| compound | system | method | remark | result |
|---|---|---|---|---|
| Ge–S bond oxidation in GeH2(OH)-SGeH3 (GeS2 cluster model) by aqueous Br2 | with 3 extra water molecules treated explicitly, 1 mol L⁻¹ etchant, oxidation via a multistep mechanism | r²SCAN-D4/SMD//B3LYP-D4 | this method missed its lab check; in ωB97M-V/SMD it lies below a neighboring minimum, so is no barrier from that side | ΔG(TS3, H transfer) vs. separated reactants at 25 °C -41.4 kJ mol⁻¹ |
| clean Si0.75Ge0.25(001)-2×1 | band of the symmetric Si-Cl stretch of Cl bonded to Si (mixed with the Si-Si stretch of SiH bonded to two Cl and Si; one mode per cell) at the reacting site after the step SiH2Cl2(g) → SiHCl2* + H* (at the two atoms of one dimer (bare Si and bare Si)), A_cell = 2.4 nm² | r²SCAN+rVV10 | the product may have lower forms | avg. bond length (stretching bonds) 2.054 Å; Cartesian IFC between the bonded atoms in the bond direction 14.5 eV/Å²; fraction of the band's vibrational character from the assigned motion 51 % |